First-principles data

Task: estimate the HSE06 hybrid DFT result for free-standing 2H-WSe$_{2}$ monolayer with an adsorbed Mg atom (remark: such sites, shapes and spins missed their lab check).
Answer: elevation of the magnesium atom above the sheet's outer plane of atoms with charge 0 3.04 Å and Bader charge of Mg for the defect in charge state 0 0.18 e